PBE0-D3(BJ) predicts that the gas-phase reaction Ir(nacnac)3 → Ir(nacnac)2 + nacnac (nacnac: N,N'-dimethyl-2,4-pentanediiminato) has an interatomic distance from iridium to the nitrogen atom of the leaving ligand in the reactant of 2.062 Å, a total Mayer-Wiberg bond order to the leaving ligand of 0.95, a Bader fragment charge of the leaving ligand before dissociation of -0.45 e and a De (frozen fragment geometries) of 577 kJ mol⁻¹. r2SCAN with HSE06 band edges predicts that a substitutional lanthanum impurity at the silicon site (LaSi) in 3C-SiC (space group F-43m) (remark: a lower state may be missing; a further charge may be stable; this method missed its lab check) has a most positive stable charge state of 1 e. r2SCAN+rVV10 with HSE06 band edges + a hydrogenic model with r2SCAN's band mass predicts that interstitial Si in zinc-blende InAs (space group F-43m) (remark: a lower state may be missing; spin-orbit coupling matters here, and is left out; this method missed its lab check) has a transition level ε(2+/1+) measured from the VBM of 0.41 eV, a transition level ε(2+/1+) measured down from the CBM of 0.01 eV, a transition level ε(1+/0) measured from the VBM of 0.42 eV and a transition level ε(1+/0) measured down from the CBM of 0.00 eV. r2SCAN-D4//ωB97X-D3(BJ) predicts that the dissociation of BH(OH) into B(OH) and H in the gas phase (remark: not checked against measurements) has a dissociation energy at 0 K of 2.63 eV. HSE06 hybrid DFT gives interstitial hydrogen in a stack of amorphous Al2O3 sandwiched between Ru(0001) electrodes (at interface 2, 9.0 Å from the electrode's outer plane, in amorphous Al2O3, 10.5×10¹³ per cm²) (remark: one site in one model; the charge is unsure; run without spin) a defect charge state with EF aligned to the electrode Fermi level of 1 e. r2SCAN-D4/SMD//B3LYP-D4 with no outer waters gives the aqueous conversion of [WO3(OH)]⁻ (tetrahedral, singlet) to [WO2(OH)3(H2O)]⁻ (octahedral, singlet) (reaction balanced with liquid water) (remark: not checked against measurements) a standard Gibbs energy difference (products − reactants) at 25 °C of 26.9 kJ mol⁻¹. r2SCAN+rVV10//rev-vdW-DF2 gives the bond scission of adsorbed CH3CHC(O)CHCHCHCH that gives CH2CHC(O)CHCHCHCH* and H* on nickel (111) (remark: the same calculation in rev-vdW-DF2 missed its lab check; close to its periodic image, so may depend on the cell's size) an activation energy from the adsorbed reactant of 0.55 eV. PBEsol Born charges gives the cell's unreacted Si-H bonds (8, held in place) around the step SiH3Cl(g) → SiH3* + Cl* (at two bonded surface atoms (bare Si and bare Si)) on otherwise H-passivated (110) surface of Si (simulation cell of 1.3 nm²) (remark: not checked against measurements; rough, from few k-points) an integrated molar absorption coefficient summed over their IR stretching bands (before the step, field normal to the surface) of 60 km/mol.